Simulation summary

a-HfO2 (6.7 OH/nm²), reaction O-H* + Hf(MeCp)2Me2 → O-Hf(MeCp)Me2* + MeCpH (Hf(MeCp)2Me2 = dimethylbis(methylcyclopentadienyl)hafnium) at a full inhibitor layer of acetylacetone (enol) (bound by Hacac + OH* → C5H7O2* + H2O; 3.3 per nm²), 10 Pa gas pressure, 1.19 nm² cell / transition-state theory on HSE06-D3(BJ)//r2SCAN+rVV10 (remark: not checked against measurements; from a constrained structure, not a true saddle; one patch of a glass that a learned potential made; with estimated vibrations) / base-10 logarithm of the unimolecular rate constant from the adsorbed state in s⁻¹ at 250 °C: -35.0